Calculated properties

DSH predicts that substitutional Na on the Y site (NaY) in thortveitite-type Y₂Si₂O₇ (site fraction 1/6) has a theoretical widest gap near the Fermi level of 4.906 eV, a theoretical gap between filled and empty levels of 2.153 eV, a net spin moment of the cell of 2 μB and a largest spin moment on one atom of 0.719 μB.
HSE06 hybrid DFT predicts that a neutral missing Al atom (VAl) in Cu₂InAlO₄ [C2/m, #12] (32-atom host supercell) has a theoretical widest gap near the Fermi level of 0.925 eV, a theoretical gap between filled and empty levels of 0.260 eV, a net spin moment of the cell of 3 μB and a largest spin moment on one atom of 0.450 μB.
HSE06 hybrid DFT predicts that Cu2CoGeS4 [I-42m] (remark: not the ground state) has a theoretical widest gap near the Fermi level of 1.354 eV, a theoretical gap between filled and empty levels of 1.354 eV and a largest spin moment on one atom of 2.520 μB.
HSE06 hybrid DFT predicts that substitutional Ga on the In site (GaIn) in orthorhombic LaInO₃ [Pnma, #62] (site fraction 1/8) has a theoretical widest gap near the Fermi level of 4.414 eV and a theoretical gap between filled and empty levels of 4.414 eV.
M06-2X gives Hf2SnS5Se [P3m1] a theoretical widest gap near the Fermi level of 3.763 eV and a theoretical gap between filled and empty levels of 3.763 eV.
HSE06 hybrid DFT gives substitutional Sn on the Zr site (SnZr) in SrZrGeO₅ [C2/c, #15] (site fraction 1/4) a theoretical widest gap near the Fermi level of 5.420 eV and a theoretical gap between filled and empty levels of 5.420 eV.
When undoped SnSe2 (P-3m1) is measured, the band gap is 1.0 eV. HSE06+D3(BJ) predicts that substitutional B on the Sn site (BSn) in 1T-SnSe₂ [P3̄m1, #164] (site fraction 1/9) has a theoretical widest gap near the Fermi level of 0.210 eV and a theoretical gap between filled and empty levels of 0.000 eV.
mBJ gives Al4PAsSb2 [P3m1] a theoretical widest gap near the Fermi level of 0.984 eV and a theoretical gap between filled and empty levels of 0.984 eV.
HSE12 gives a neutral missing Sn atom (VSn) (next to 5 S and 1 Se) in a sheet of Sn₂PtS₅Se (27-atom host supercell) a theoretical widest gap near the Fermi level of 1.496 eV and a theoretical gap between filled and empty levels of 1.496 eV.
DD-r2SCANH predicts that a neutral Be antisite on the As site (BeAs) in BeGePAs [I2₁2₁2₁, #24] (64-atom host supercell) (remark: doubtful) has a theoretical widest gap near the Fermi level of 0.561 eV and a theoretical gap between filled and empty levels of 0.561 eV.
r2SCAN+D3(BJ) predicts that a neutral missing Fr atom (VFr) in Fr₂MgS₂ [Ibam, #72] (30-atom host supercell) has a theoretical widest gap near the Fermi level of 2.797 eV and a theoretical gap between filled and empty levels of 0.000 eV.
HISS gives Ga substituting for In in InAl5As6 [C2] (1 in 4) a theoretical widest gap near the Fermi level of 2.346 eV and a theoretical gap between filled and empty levels of 2.346 eV.
When undoped Ta2O5 (phase not stated) is measured, the band gap is 4.2 eV (300 K). r2SCAN meta-GGA predicts that Pd substituting for Ta in Ta2O5 [Cmmm] (8.33% Pd) (remark: doubtful) has a theoretical widest gap near the Fermi level of 1.025 eV.
GAM gives a neutral Fr self-interstitial (Frᵢ) in FrAgS [Cmcm, #63] (24-atom host supercell) a theoretical widest gap near the Fermi level of 1.732 eV and a theoretical gap between filled and empty levels of 0.000 eV.
HSE06 hybrid DFT gives a neutral Ti vacancy in Mg2ZrTiN4 [P2/m] (48-atom cell) a theoretical widest gap near the Fermi level of 1.974 eV and a theoretical gap between filled and empty levels of 0.000 eV.
r2SCAN+rVV10 gives Rb₂RhCo₂S₄ [Fmmm, #69] a theoretical widest gap near the Fermi level of 0.642 eV and a theoretical gap between filled and empty levels of 0.642 eV.